1. K2BiSbS2Se2 (Cm): TM theoretical band gap 1.0 eV
2. Ca2MgAsSb (Cmc21): r2SCAN0 theoretical band gap 2.6 eV
3. In2Ga3As2Sb3 (100) (Imm2), t_film = 6.5 Å: HISS theoretical band gap 0.6 eV
4. CrSb3SeS7 (R3m): HSE06 theoretical band gap 0.0 eV